{"compound": "Bi2GeTe4", "space_group": "R3m", "method": "r2SCAN+rVV10", "bulk modulus B [GPa]": 31}
{"compound": "Mo7SnW24", "space_group": "Fm-3m", "method": "DFT (r2SCAN)", "bulk modulus B [GPa]": 303}
{"compound": "NdPd2Pt3", "space_group": "P6/mmm", "method": "DFT (r2SCAN)", "bulk modulus B [GPa]": 181}
{"compound": "eulytine (Bi4O12Si3)", "method": "DFT (r2SCAN)", "bulk modulus B [GPa]": 65}
{"compound": "CsI2", "space_group": "I4/mmm", "method": "r2SCAN+rVV10", "bulk modulus B [GPa]": 9}
{"compound": "GeLaZn3", "space_group": "I4mm", "method": "DFT (r2SCAN)", "bulk modulus B [GPa]": 81}
{"compound": "Ba2IrO4", "space_group": "I4/mmm", "method": "DFT (r2SCAN)", "bulk modulus B [GPa]": 125}
{"compound": "CuS2Sc4", "space_group": "Cmcm", "method": "DFT (r2SCAN)", "bulk modulus B [GPa]": 91}
{"compound": "Ca7LiO48Pt24", "space_group": "Cmmm", "method": "DFT (r2SCAN)", "bulk modulus B [GPa]": 206}
{"compound": "O6PbTeTi", "space_group": "P312", "method": "DFT (r2SCAN)", "bulk modulus B [GPa]": 105}
{"compound": "B2CoNb", "space_group": "Pnma", "method": "DFT-PBEsol", "bulk modulus B [GPa]": 301}
{"compound": "Co4Ga3Nb", "space_group": "Im-3m", "method": "DFT (r2SCAN)", "bulk modulus B [GPa]": 171}
{"compound": "Bi3Hf4Te", "space_group": "P4mm", "method": "r2SCAN+rVV10", "bulk modulus B [GPa]": 47}
{"compound": "Rb2Pb2O3", "space_group": "I213", "method": "DFT (r2SCAN)", "bulk modulus B [GPa]": 22}
{"compound": "YCo3Ga2", "space_group": "P6/mmm", "method": "DFT (r2SCAN)", "bulk modulus B [GPa]": 131}
{"compound": "Li2Se4SnZn", "space_group": "Pc", "method": "r2SCAN+rVV10", "bulk modulus B [GPa]": 37}
{"compound": "CuHf2Pd3", "space_group": "P4mm", "method": "DFT (r2SCAN)", "bulk modulus B [GPa]": 168}
{"compound": "Sr2Rh2Sb", "space_group": "C2/c", "method": "r2SCAN+rVV10", "bulk modulus B [GPa]": 73}
{"compound": "LiMg3O11P3", "space_group": "Pnma", "method": "DFT (r2SCAN)", "bulk modulus B [GPa]": 93}
{"compound": "As3Be3Sc", "space_group": "R-3", "method": "r2SCAN+rVV10", "bulk modulus B [GPa]": 83}
{"compound": "Mg3ZnTe4", "space_group": "P-43m", "method": "DFT (r2SCAN)", "bulk modulus B [GPa]": 40}
{"compound": "27R-SiC", "space_group": "R3m", "method": "DFT (r2SCAN)", "bulk modulus B [GPa]": 228, "experimental value": "SiC (β (3C), F-43m): bulk modulus = 225 GPa (298 K, from elastic constants)"}
{"compound": "B4Nb2Ti", "space_group": "Immm", "method": "DFT (r2SCAN)", "bulk modulus B [GPa]": 269}
{"compound": "Y7Cu16FeO32", "space_group": "C2", "method": "r2SCAN+U", "bulk modulus B [GPa]": 168}